amorphous Ga-Zn-O with Ga:Zn = 1:5, O atom (bonded to 4 Zn at 1.95 to 2.02 Å) (the higher in coupling of 2 such), defect-free, melt-quenched sample 3 / HSE06 on r2SCAN geometries (remark: such values missed their lab check; a learned potential made the glass) / quadrupole coupling C_Q of ¹⁷O: 2.18 MHz
amorphous Ga-Zn-O with Ga:Zn = 5:1, Ga atom (bonded to 4 O; 3.85 Å from the defect) at an O vacancy (charge +2; the missing O was bonded to 3 Ga; nearest metals Ga at 1.7 Å, Ga at 2.4 Å, Ga at 2.7 Å, Ga at 2.9 Å and Ga at 3.2 Å) / LAK on r2SCAN geometries (remark: such values missed their lab check; a learned potential made the glass) / quadrupole coupling C_Q of ⁷¹Ga: 25.4 MHz
electron-attachment-induced NiPr2 loss from gas-phase GaCl2(NiPr2) giving GaCl2⁻ / ωB97M-V//ωB97X-D3(BJ) (remark: not checked against measurements) / thermochemical threshold energy at 0 K: 0.03 eV
bare (111)-oriented platinum surface, ordered monolayer of the carboxylic acid C3H6O2 (R-COOH → RCOO* + ½ H2, R = ethyl) / BEEF-vdW on rev-vdW-DF2 geometries (remark: this kind of calculation missed its lab check) / packing density with the lowest energy per molecule (out of 3.75, 4.28 and 5): 4.28 molecules/nm²
wurtzite Al0.67Sc0.33N(0001) film sandwiched between Ti-terminated TiN(111) electrodes under short-circuit conditions, 8 cation planes thick, ordered alloy with zigzag chains of the rarer cation, rock-salt TiN strained to fit the film, single domain, with Al in place of the metal of the electrode's first plane at its top interface, polarized toward the top interface / PBEsol with a finer k-mesh on r2SCAN+rVV10 geometries (remark: the same calculation in HSE06 missed its lab check; the electrode is strained by up to 5.6%) / electron barrier (interface that the polarization points away from): 0.49 eV / electron barrier (interface that the polarization points toward): 1.33 eV / hole barrier (interface that the polarization points away from): 2.40 eV / hole barrier (interface that the polarization points toward): 1.56 eV
Mg ad-cluster of 5 atoms on Ag(111), unreacted adsorbed state / RPBE (remark: the same calculation in r2SCAN+rVV10 missed its lab check) / energy of the heaped or upright form less the flat-lying form: 0.23 eV
a-InGaZnO (In:Ga:Zn = 1:1:2), In atom (bonded to 6 O; to 5 O without the defect; 3.94 Å from the defect) at an O vacancy (charge +2; the missing O was bonded to 4 Zn; nearest metals Zn at 1.9 Å, Zn at 2.2 Å, Zn at 2.4 Å, Zn at 2.7 Å and Zn at 2.9 Å) / HSE06 on r2SCAN geometries (remark: such values missed their lab check, which had only other elements; a learned potential made the glass) / quadrupole coupling C_Q of ¹¹⁵In: 258 MHz
wurtzite gallium nitride, (Cd_Ga + In_Ga) complex, Q = +1, S = 1, ~C1 / r2SCAN on HSE06 geometries / net spin on all the Cd atoms: 0.06 electrons / net spin on all the Ga atoms: -0.07 electrons / net spin on all the In atoms: 0.00 electrons / net spin on all the N atoms: 2.00 electrons
CCHCHCHCC adsorbed on the Al/Ru-terminated RuAl(110) surface / optB88-vdW//rev-vdW-DF2 (remark: the same calculation in rev-vdW-DF2 missed its lab check) / formation energy (against CH4(g) and H2(g)): 6.50 eV
the aqueous cleavage of the Sn-O bond of Sn(OH)3-OSn(OH)3 (a cluster model of SnO2) by acid hydrolysis with H3O⁺, 6 further explicit waters, etchant at 1 mol/L, hydrolysis / ωB97M-V/SMD//B3LYP-D4 (remark: this method missed its lab check; the metal has fewer neighbors than in many solids, so may react far more easily than its film; the metal may hold too few waters; ωB97M-V's barriers on metals are below measured ones; forms with a further bridge, which can be much lower, were left out) / gas-phase electronic part of the Gibbs energy barrier at 25 °C: 119.4 kJ/mol / zero-point part of the Gibbs energy barrier at 25 °C: -7.2 kJ/mol / thermal enthalpy part of the Gibbs energy barrier at 25 °C: -3.0 kJ/mol / entropic (-TΔS) part of the Gibbs energy barrier at 25 °C: 5.3 kJ/mol
bare (0001)-oriented rhenium surface, ordered monolayer of the thiol C12H26S (R-SH → RS* + ½ H2, R = dodecyl), 1-molecule cell, 5.08 molecules/nm² / rev-vdW-DF2 / number of gauche bonds in the tails: 0 per cell / mean number of bonds to the surface: 3 per molecule / mean bond length from the molecule's S to the surface's Re: 2.57 Å
monoclinic ZrO2 (P21/c), Cl on O's site next to Nb on Zr's site, charge -1, spin 1/2, on the O site with 3 Zr at a mean 2.09 Å, about C1 symmetry, nucleus: Cl with 1 Nb at 2.39 Å, 2 Zr at 2.45 to 2.61 Å and 3 O at 2.64 to 2.72 Å, part of the defect, 2.39 Å from the atom with the most spin / DD-PBE0 on HSE06 geometries (remark: the isotropic part lacks core polarization) / isotropic ³⁵Cl hyperfine coupling a: -0.51 MHz / axial ³⁵Cl hyperfine coupling b (A∥ = a + 2b): -1.02 MHz
boron nitride (BN) (F-43m, no. 216), (V_B + H_i) complex, charge +1, spin 3/2, about C3v symmetry, nucleus: N with 3 B at 1.53 Å, with the most spin, mean of 3 alike / DD-PBE0 on HSE06 geometries (remark: a state with opposed spins is lower; not HSE06's ground state) / isotropic ¹⁴N hyperfine coupling a: 11.6 MHz / axial ¹⁴N hyperfine coupling b (A∥ = a + 2b): 12.2 MHz / quadrupole coupling eQVzz/h of ¹⁴N: 3.30 MHz / net spin on the atom (in its Voronoi cell): 0.684 electrons
Al(C2H5)3* → Al(C2H5)2* + C2H5* on CH2CHCH2-precovered (3.0 nm⁻²) Al/Rh-terminated RhAl(110), simulation cell of 1.01 nm² in the surface plane / r2SCAN+rVV10//rev-vdW-DF2 (remark: the same calculation in rev-vdW-DF2 missed its lab check on clean surfaces' barriers; the barrier may be too high, as the path starts above the reactants' lowest state; no saddle was found on the path) / energy of the proposed path's top relative to the gas-phase reactant: -0.94 eV / energy of the proposed path's top less that on the clean surface, both relative to the gas: 0.90 eV
trinickel silicide (Ni3Si) (Pm-3m, no. 221), Sn_Ni defect / r2SCAN meta-GGA (remark: not checked against measurements) / solution energy (against bulk Sn and bulk Ni): 1.97 eV
anatase TiO2 co-doped with 1 In and 1 V on Ti sites per 16 formula units, lowest in energy of the arrangements tried, relaxed to σ_ij = 0, P1 space group, ideal anatase frame with a ≤ b, one domain, fixed-strain response at 0 K / DFT (PBEsol) (remark: the same calculation in r2SCAN+rVV10 missed its lab check; a very soft mode makes the permittivity uncertain along one axis; the cell is polar, so this may be a frozen ferroelectric's response) / mean static permittivity: 83.8 / static permittivity along a: 170 / static permittivity along b: 51.1 / static permittivity along c: 30.5